DFT results

Calculations on a gain peak (mostly the symmetric C-H stretch of CH2 bonded to C and Zn) in the infrared difference spectrum (after less before, reacting groups only, field normal to the surface, 20 cm-1 line width) of the step Hf-O-H* + ZnEt2 → Hf-O-ZnEt* + C2H6 (earlier: HfCl4 binds at O-H and loses Cl as HCl, then H2O replaces the grafted group's Cl with OH, releasing HCl (three times)) on α-cristobalite SiO2(101) with 4.9 single silanols per nm² (1.6 nm² cell) with r2SCAN+rVV10 (remark: such values missed their lab check in r2SCAN+rVV10; the product may have lower forms) yield a harmonic vibrational wavenumber ν̃ of 3013 cm-1.